DFT results

* ordered FeS0.5Te0.5, nanosheet, +2.4% in-plane uniaxial strain perpendicular to the shortest lattice vector: BLYP (remark: doubtful) work function Φ 4.12 eV
* GeZrBi2Br2, nanosheet: MS2 work function Φ 4.39 eV
* ZrTiSe4, sheet, +0.5% biaxial strain in its plane: DFT-LDA work function Φ 5.55 eV
* SnTaSe2S2, nanosheet: PW91 (remark: doubtful) work function Φ 5.16 eV